DFT results

According to r2SCAN meta-GGA, a thin (11-20)-oriented layer of In4P3Sb (film thickness ~11 Å, {110}-oriented with respect to the parent cubic axes, Bi in place of the outermost Sb) has a calculated band-gap energy of 1.1 eV.